Compound, Space group, Functional, Shear modulus [GPa], Young's modulus [GPa], experiment
hexagonal close-packed Zr, -, DFT-PBEsol, 32, 88, "shear modulus 35 GPa (hcp), Young's modulus 94 GPa (293 K, annealed)"
NdAsTe, Pnma, r²SCAN+rVV10, 44, 109, -
Ti47CrIn16, Cm, DFT-r2SCAN, 40, 106, -
GdCu6O8Cl, Fm-3m, r²SCAN+U, 53, 143, -
Ca3GaGe3, Imm2, DFT-r2SCAN, 37, 90, -
Sc5Sb3, P63/mcm, DFT-r2SCAN, 48, 119, -
Sc8As3Se4, C2/m, DFT-r2SCAN, 54, 132, -
MnCoCuGe2, Pmma, DFT-r2SCAN, 73, 186, -
Cu2GeTe2Se, Imm2, r²SCAN+rVV10, 25, 67, -
La6MgSi2, Immm, DFT-r2SCAN, 22, 56, -
Pr4Rh7Sb6, Im-3m, DFT-r2SCAN, 53, 138, -
Zr5C3As2, R-3m, DFT-r2SCAN, 116, 286, -
KDyO2, R-3m, DFT-r2SCAN, 56, 139, -
LiAsSe2, Cc, DFT-r2SCAN, 15, 38, -
Er5NiPb3, P63/mcm, DFT-r2SCAN, 38, 95, -
Y5Ir19P12, P-62m, DFT-r2SCAN, 75, 203, -